First-principles data

formula	space group	case	theory	result
rhombohedral AuNa5Sb2	R-3m, No. 166	-	derived from G0W0 from r2SCAN (with r2SCAN's spin-orbit coupling added)	computed mismatch between 0.8 eV and the gap by G0W0 with spin-orbit coupling 0.08 eV
hexagonal NaK7Se3	P63mc, No. 186	element: K	r2SCAN+rVV10, harmonic	lowest optical phonon at Γ (negative if imaginary) by r2SCAN 35 cm⁻¹; highest phonon at Γ without the LO shift by r2SCAN 175 cm⁻¹; lowest phonon among the waves that double the cell (negative if imaginary) by r2SCAN 22 cm⁻¹; most imaginary phonon (negative, or 0 if there is none) by r2SCAN 0 cm⁻¹; top of the phonon spectrum by r2SCAN 176 cm⁻¹; mean phonon frequency by r2SCAN 95 cm⁻¹